CdTe [F-43m], Zn on Cd's site at the intrinsic stacking fault on (111), charge 0
functional: r²SCAN
Bader charge of Zn (on the site nearest the fault plane): 0.64 e
distance from Zn to its nearest atom (on the site nearest the fault plane): 2.684 Å
Bader charge of Zn (far from the fault): 0.63 e
distance from Zn to its nearest atom (far from the fault): 2.682 Å
relaxation volume (far from the fault): -14.7 Å³

clean a-InGaZnO<sub>4</sub> slab, surface Zn atom (bonded to 3 O, and to S of the adsorbate; 1.5 Å below the adsorbate-free surface's top heavy atom; one of 2 alike) beside reacted EtSH (split into C2H5S (on Zn) and H (on O)), coverage 0.86 per nm²
functional: r2SCAN on r2SCAN+rVV10 geometries
remark: one small patch, and a learned potential made the glass; other products may be lower
Bader charge of Zn (ground state): 1.20 e
Bader charge of Zn (with the core hole, counting its charge): 1.75 e
range of the initial-state Zn 2p3/2 shifts over the like atoms (highest less lowest): 0.07 eV